{"formula": "calcium difluoride (CaF2)", "sg": "Fm-3m, #225", "case": "C substitutional on Ca", "xc": "HSE06", "remark": "this charge state isn't settled", "d_min(C–F), q = -2 [angstrom]": 1.32, "distance of the C atom from the lattice site, charge -2 [angstrom]": 1.84, "d_min(C–F), q = -3 [angstrom]": 1.79, "distance of the C atom from the lattice site, charge -3 [angstrom]": 2.18}